BiSeO₂ (P4/nmm, #129)
functional: r2SCAN+rVV10
ρ: 7.97 g/cm3
energy relative to competing phases: 219 meV per atom
cohesive energy Ec: 3.59 eV/atom
D(EF): 0.30 per eV per atom